B2GP-PLYP-D3(BJ)//ωB97X-D3(BJ) gives the gas-phase dissociative ionization e⁻ + InCl(OiPr) → In(OiPr)⁺ + Cl + 2 e⁻ (remark: not checked against measurements) a thermochemical onset at 0 K of 10.22 eV. ωB97M-V//ωB97X-D3(BJ) gives the gas-phase dissociative ionization e⁻ + Zn(NEtMe) → Zn⁺ + NEtMe + 2 e⁻ (remark: not checked against measurements) a thermochemical onset at 0 K of 9.77 eV. PBE0-D3(BJ)//ωB97X-D3(BJ) predicts that the gas-phase dissociative electron attachment e⁻ + Zr(OEt)3 → Zr(OEt)2⁻ + OEt (remark: not checked against measurements; a structure keeps a stray imaginary mode) has a thermochemical onset at 0 K of 4.47 eV. r2SCAN-D4//ωB97X-D3(BJ) gives the gas-phase electron-impact dissociative ionization MoHCl4 + e⁻ → Cl⁺ + MoHCl3 + 2e⁻ (remark: not checked against measurements) a thermochemical onset at 0 K of 15.55 eV. B2GP-PLYP-D3(BJ)//ωB97X-D3(BJ) gives the gas-phase DEA channel AuCl(NH3) + e⁻ → Au(NH3)⁻ (as loosely bound fragments) + Cl (remark: not checked against measurements) a thermochemical onset at 0 K of 2.42 eV. B2GP-PLYP-D3(BJ)//ωB97X-D3(BJ) gives the gas-phase dissociative ionization e⁻ + AlCl(OMe) → AlCl + OCH3⁺ (rearranged) + 2 e⁻ (remark: not checked against measurements) a thermochemical onset at 0 K of 10.05 eV. r2SCAN-D4//ωB97X-D3(BJ) gives the Br⁻ + OsBr⁺ ion-pair channel of gas-phase OsBr2 under electron impact (remark: not checked against measurements) a thermochemical onset at 0 K of 8.55 eV. ωB97M-V//ωB97X-D3(BJ) predicts that the gas-phase ion-pair formation e⁻ + GeH2Et2 → GeHEt2⁺ + H⁻ + e⁻ (remark: not checked against measurements) has a thermochemical onset at 0 K of 9.33 eV. PBE0-D3(BJ)//ωB97X-D3(BJ) predicts that the gas-phase dissociative ionization e⁻ + ZnCl2(OH2) → ZnCl(OH2)⁺ + Cl + 2 e⁻ (remark: not checked against measurements) has a thermochemical onset at 0 K of 11.27 eV. r2SCAN-D4//ωB97X-D3(BJ) predicts that dissociative electron attachment to gas-phase GeHBr2 yielding H⁻ and GeBr2 (remark: not checked against measurements) has a thermochemical onset at 0 K of 0.78 eV. B2GP-PLYP-D3(BJ)//ωB97X-D3(BJ) gives O atom loss on electron ionization of gaseous Ru(O)H2 leaving a rearranged RuH2⁺ cation and 2 free electrons (remark: not checked against measurements) a thermochemical onset at 0 K of 12.65 eV. PBE0-D3(BJ)//ωB97X-D3(BJ) predicts that the gas-phase dissociative ionization e⁻ + InMe2(NSi2H6) → InMe2 + NSi2H6⁺ (rearranged) + 2 e⁻ (remark: not checked against measurements) has a thermochemical onset at 0 K of 9.41 eV. CCSD(T)//ωB97X-D3(BJ) predicts that the gas-phase ion-pair formation e⁻ + PMe2(NHMe) → PMe(NHMe)⁺ + CH3⁻ + e⁻ (remark: not checked against measurements) has a thermochemical onset at 0 K of 9.28 eV. B2GP-PLYP-D3(BJ)//ωB97X-D3(BJ) gives the gas-phase electron-impact dissociative ionization SeO2F2 + e⁻ → O⁺ + SeOF2 + 2e⁻ (remark: not checked against measurements) a thermochemical onset at 0 K of 15.69 eV. PBE0-D3(BJ)//ωB97X-D3(BJ) predicts that the gas-phase dissociative electron attachment e⁻ + Zn(NHtBu) → Zn + NHtBu⁻ (remark: not checked against measurements) has a thermochemical onset at 0 K of 0.16 eV. PBE0-D3(BJ)//ωB97X-D3(BJ) predicts that dissociative ionization of gaseous In(CF3)2 to In(CF3)⁺ + CF3 + 2e⁻ by electron impact (remark: not checked against measurements) has a thermochemical onset at 0 K of 8.74 eV. CCSD(T)//ωB97X-D3(BJ) predicts that dissociative electron attachment to gas-phase SnH3Br yielding H⁻ and SnH2Br (remark: not checked against measurements) has a thermochemical onset at 0 K of 2.42 eV. r2SCAN-D4//ωB97X-D3(BJ) gives the gas-phase dissociative electron attachment e⁻ + Rh(Me-amd) → Rh⁻ + Me-amd (Me-amd: N,N'-dimethylacetamidinato) (remark: not checked against measurements; a ground state's spin is unsure; an atom's spin-orbit lowering may be too small) a thermochemical onset at 0 K of 1.80 eV. r2SCAN-D4//ωB97X-D3(BJ) predicts that the gas-phase dissociative ionization e⁻ + IrMeF3 → IrMeF2⁺ + F + 2 e⁻ (remark: not checked against measurements; a ground state's spin is unsure) has a thermochemical onset at 0 K of 12.79 eV. B2GP-PLYP-D3(BJ)//ωB97X-D3(BJ) gives the gas-phase ion-pair formation e⁻ + SnCl4(PMe3) → SnCl4⁻ + PMe3⁺ + e⁻ (remark: not checked against measurements) a thermochemical onset at 0 K of 6.23 eV. CCSD(T)//ωB97X-D3(BJ) gives the gas-phase ion-pair formation e⁻ + InMe(OMe) → InMe⁺ + OCH3⁻ + e⁻ (remark: not checked against measurements) a thermochemical onset at 0 K of 7.74 eV. ωB97M-V//ωB97X-D3(BJ) predicts that dissociative electron attachment to gas-phase SnH2(vinyl) yielding C2H3⁻ and neutral SnH2 (remark: not checked against measurements) has a thermochemical onset at 0 K of 1.37 eV. r2SCAN-D4//ωB97X-D3(BJ) gives the gas-phase EI fragmentation TaCl4(OAc) + e⁻ → [TaCl3(OAc)]⁺ + Cl + 2e⁻ (remark: not checked against measurements) a thermochemical onset at 0 K of 10.58 eV. CCSD(T)//ωB97X-D3(BJ) predicts that the H⁻ + Al(NH3)⁺ ion-pair channel of gas-phase AlH(NH3) under electron impact (remark: not checked against measurements) has a thermochemical onset at 0 K of 7.32 eV. CCSD(T)//ωB97X-D3(BJ) predicts that the gas-phase EI fragmentation MoClI + e⁻ → [MoCl]⁺ + I + 2e⁻ (remark: not checked against measurements; includes a large, rough spin-orbit shift) has a thermochemical onset at 0 K of 10.77 eV. ωB97M-V//ωB97X-D3(BJ) gives the gas-phase dissociative ionization e⁻ + GaMe2(nPr) → GaMe(nPr) + CH3⁺ + 2 e⁻ (remark: not checked against measurements) a thermochemical onset at 0 K of 12.98 eV. B2GP-PLYP-D3(BJ)//ωB97X-D3(BJ) gives the reaction InCl2(NSi2H6)(g) + e⁻ → InCl2⁻(g) + NSi2H6(g) (remark: not checked against measurements) a thermochemical onset at 0 K of -0.01 eV. r2SCAN-D4//ωB97X-D3(BJ) predicts that the gas-phase dissociative ionization e⁻ + BiPh → Bi⁺ + Ph + 2 e⁻ (remark: not checked against measurements; an atom's spin-orbit lowering may be too small) has a thermochemical onset at 0 K of 9.62 eV. PBE0-D3(BJ)//ωB97X-D3(BJ) predicts that the gas-phase DEA channel (TaCl5)2 + e⁻ → TaCl5⁻ + TaCl5 (remark: not checked against measurements) has a thermochemical onset at 0 K of -1.79 eV. PBE0-D3(BJ)//ωB97X-D3(BJ) predicts that the O-loss channel forming MoOFCl⁻ in DEA to gaseous MoO2FCl (remark: not checked against measurements) has a thermochemical onset at 0 K of 4.22 eV. r2SCAN-D4//ωB97X-D3(BJ) gives the gas-phase dissociative ionization e⁻ + InH(NMe3) → In(NMe3)⁺ + H + 2 e⁻ (remark: not checked against measurements) a thermochemical onset at 0 K of 7.40 eV. r2SCAN-D4//ωB97X-D3(BJ) gives the gas-phase ion-pair formation e⁻ + SeH(SMe) → Se(SMe)⁺ + H⁻ + e⁻ (remark: not checked against measurements) a thermochemical onset at 0 K of 10.46 eV.